crystal  space group  theory  result
Lu4Zn15  C2/m  DFT-r2SCAN  shear modulus 40 GPa; Young's modulus of elasticity 104 GPa
monoclinic RbAs₂F₇  C2/c  DFT-r2SCAN  net magnetization 0.00 μ_B/atom
tetragonal NiCo₂FeSe₄ (nickel cobalt iron selenide)  I4̄  DFT-r2SCAN  max. atomic moment 3.33 μB; saturation magnetisation μ_0M_s 0.00 T; modulus of the electron spin polarization P(EF) 100 %; energy of the lowest non-ferromagnetic order relative to the ferromagnetic state -103 meV per magnetic atom
YMn2H4  I41/a  DFT-r2SCAN  heat of formation -0.29 eV atom⁻¹
cubic Nb₆AlSn intermetallic  Pm3̄  DFT-PBE  net magnetization 0.00 μ_B/atom
CaMgTe2  P-421m  DFT-r2SCAN  theoretical electronic band gap 1.87 eV
orthorhombic CsLiCd₃Te₄ (cesium lithium cadmium telluride)  C222  r2SCAN+rVV10  density 5.34 g/cm3; cohesive energy 2.60 eV atom⁻¹
triclinic CH₃SCl₃  P1̄  r2SCAN+D4  theoretical smallest valence-to-conduction band separation at the same k-point 2.89 eV